{"compound": "the reaction AlH(iPr-amd)* → Al(iPr-amd)* + H* on Al-terminated NiAl(100)", "system": "iPr-amd: N,N'-diisopropylacetamidinate", "method": "harmonic transition-state theory on optB88-vdW//rev-vdW-DF2", "remark": "the same calculation in rev-vdW-DF2 missed its lab check on barriers", "log10 of the forward rate constant in s⁻¹ (200 °C)": 0.1, "log10 of the forward rate constant in s⁻¹ (300 °C)": 2.5, "log10 of the forward rate constant in s⁻¹ (400 °C)": 4.3, "log10 of the backward rate constant in s⁻¹ (300 °C, per site at unit coverages)": 2.9}